Calculated properties

compound; symmetry; case; functional; result
Hf2SnGeO8; P2/m; neutral O vacancy (next to 1 Ge and 2 Hf), 24-atom cell, from the pure elements; MACE-MPA-0+D3(BJ) (machine-learned potential); defect formation energy 5.48 eV
plattnerite (lead dioxide); -; (001) surface plane, 6.8 Å film; SCAN; conduction band minimum below the vacuum level 6.84 eV
Pd6Ge2Sb; P-62m; -; MS0; density of states N(E) averaged over approximately E_F ± 0.2 eV 0.154 states/eV per atom
Al1 Ca1 Ga2 Mg1; I-4m2; (100) surface plane, 10.6 Å film; DFT-PBEsol; density of states N(E) averaged over approximately E_F ± 0.2 eV 0.420 states/eV per atom